DFT results

HSE06 (partly with r2SCAN force constants) + T-matrix and Boltzmann transport gives an interstitial Mn atom in 4H-silicon carbide [P63mc] (4H polytype, charge +1, no free-carrier scattering, averaged over directions) (remark: the same calculation in r2SCAN missed its lab check on dopants that give free carriers; the defect's scattering is probably a little low) a critical defect concentration for a 10% drop in κ_L at room temperature of 7e+18 cm⁻³ and a critical defect concentration for a 50% drop in κ_L at room temperature of 9.8e+19 cm⁻³.
PBEsol + defect scattering theory gives an interstitial O atom in MoSi2 (molybdenum disilicide) [I4/mmm] (remark: not checked against measurements; only the initial slope, as a whole at.% may add far less) an orientationally averaged specific residual resistivity (dilute limit) of 42.0 μΩ cm per at.%.
DFT (r2SCAN) gives Ge on Ga's site at the inversion domain boundary of the type IDB* on (10-10) in GaN [P63mc] (charge +1) a Bader charge of Ge at the site nearest the fault plane of 2.07 e, a d_min(Ge–X) at the site nearest the fault plane, X = any neighboring atom of 1.87 Å, a QTAIM charge of Ge at a site remote from the fault of 2.07 e and a shortest bond length of Ge in the bulk-like region away from the fault of 1.88 Å.
LAK predicts that an O vacancy in an a-HfO2 stack contacted on both sides by TaN(001) electrodes (7.2 Å from the electrode's outer plane at interface 2, in the amorphous HfO2, at a site bonded to 3 Hf, 8.0×10¹³ per cm²) (remark: one site in one model) has a stable charge state for E_F at the electrode Fermi level of 0.00 e and a Bader charge transfer from defect to electrode, in electrons gained by the electrode of 0.00.
transition-state theory on optB88-vdW//r2SCAN+rVV10 gives 2,2,6,6-tetramethyl-3,5-heptanedione (enol) adsorbed on bare Mo(110) (1.54 nm² cell) (remark: not checked against measurements) an Arrhenius activation energy E_a,des for desorption of the intact molecule, T = 250 °C of 2.76 eV, a log10 of the rate constant for non-dissociative desorption in s⁻¹ at 150 °C of -13.1, a log10 of the rate constant for non-dissociative desorption in s⁻¹ at 250 °C of -6.8, a log10 of the rate constant for non-dissociative desorption in s⁻¹ at 350 °C of -2.5 and a log10 of the rate constant for non-dissociative desorption in s⁻¹ at 450 °C of 0.5.
PBEsol on HSE06 geometries gives an interstitial W atom in monoclinic hafnia (charge +3, spin 1/2, about C1 symmetry, nucleus: O with 1 W at 2.05 Å and 3 Hf at 2.17 to 2.19 Å, 2.05 Å from the atom with the most spin) (remark: the sign means little, as η is near 1) a ¹⁷O nuclear quadrupole coupling e²Qq/h of 2.93 MHz.
ωB97M-V/SMD//B3LYP-D4 gives the second transition state in the aqueous cleavage of the Si-N bond of SiF3-NH2 (a cluster model of silicon nitride) by water (3 further explicit waters, in pure water, associative path; at this point: H transfer) a Wiberg bond order (WBO) of the silicon–nitrogen bond to the leaving group of 0.76, a net atomic charge of the silicon centre from intrinsic atomic orbitals of 1.98 e and a charge of the departing N atom in the intrinsic atomic orbital basis of -1.03 e.
B2GP-PLYP-D3(BJ)//ωB97X-D3(BJ) gives the gas-phase dissociative ionization e⁻ + YMe2(OH) → YMe(OH)⁺ + CH3 + 2 e⁻ (remark: not checked against measurements) a 0 K thermochemical threshold energy of 8.39 eV.
RPBE at r2SCAN's lattice gives C on the N site in sinoite (disilicon dinitride oxide) (charge 0, C1 symmetry) a ⟨d(C–Si)⟩ over 3 Si neighbors of the defect C of 1.810 Å.
rev-vdW-DF2//r2SCAN+rVV10 gives the reaction Sc* + 3 F* + Hacac(g) → Sc vacancy + ScF2(acac)(g) + HF(g) at a top Sc atom (originally bonded to 6 F) on hexacoordinate site on the (100) face of ScF3 (1.62 nm² cell) (remark: r2SCAN+rVV10 missed its lab check on which materials etch; includes a rearrangement of the surface; the vacancy's form may be peculiar to r2SCAN+rVV10) an overall ΔE per removed atom of 3.53 eV.
r2SCAN+rVV10 predicts that one Rh atom on free-standing monolayer 1H-MoS2 with two neighbouring S vacancies in the upper face (where it lands from above) has a Bader charge of Rh of -0.08 e, a Hirshfeld magnetic moment of Rh of 0.73 μ_B, a total magnetic moment of 1 μ_B, a d_min(Rh–Mo) of 2.48 Å and a d_min(Rh–S) of 2.61 Å.
PBE0-D3(BJ)/SMD//B3LYP-D4 with no outer waters predicts that the aqueous equilibrium [TaF5(H2O)2] + F⁻ ⇌ [TaF6]⁻ + 2 H2O (remark: the same calculation in ωB97M-V/SMD missed its lab check; the method's mean absolute error on like measurements is 8.8 log units) has a base-10 logarithm of the binding constant K at 25 °C of 30.7.
r2SCAN + spin-orbit coupling predicts that SrPd5 [P6/mmm] (remark: not checked against measurements) has a (ρ₀λ)_a, constant mean free path of 13.4 ×10⁻¹⁶ Ω m², a c-axis ρ₀λ figure of merit in the constant-mean-free-path approximation of 7.37 ×10⁻¹⁶ Ω m² and a (ρ₀λ)_avg, average over transport directions, constant mean free path of 10.5 ×10⁻¹⁶ Ω m².
DFT (LDA) predicts that tetragonal (P42/nmc) Hf0.5Zr0.5O2:Lu with Lu at a cation-site fraction of 12.5% and compensating V_O at an O-site fraction of 3.12% (stress-free, one quasi-random Hf14Zr14Lu4O62 cell) (remark: not checked against measurements) has a smallest pseudocubic lattice constant of 5.045 Å, a second-longest pseudocubic lattice parameter of 5.058 Å and a longest pseudocubic axis of 5.062 Å.
CCSD(T)//ωB97X-D3(BJ) gives the gas-phase dissociative electron attachment e⁻ + i-C4H10 → tBu + H⁻ (parent molecule: isobutane) (remark: not checked against measurements) a 0 K thermochemical threshold energy of 3.38 eV.
HSE06 on r2SCAN geometries gives an O atom (bonded to 1 In, 1 Ga and 2 Zn; 2.85 Å from the defect) at an O vacancy (charge 0; the missing O was bonded to 2 Ga and 1 Zn; nearest metals Ga at 1.4 Å, Ga at 1.5 Å, Zn at 2.8 Å, In at 2.9 Å and In at 3.4 Å) in amorphous InGaZnO4 (remark: such values missed their lab check; a learned potential made the glass; includes a lasting rearrangement of the glass) a ¹⁷O C_Q of -2.54 MHz.